First-principles data

diamond cubic elemental silicon (space group No. 227), interstitial N next to Sn on a lattice site, charge 0, spin 1/2, about Cs symmetry, nucleus: Si with 4 Si at 2.33 to 2.36 Å, 3.75 Å from the atom with the most spin, mean of 2 alike; DD-PBE0 on HSE06 geometries (remark: sensitive to the k-mesh); atomic spin population (Voronoi partitioning): 0.029 electrons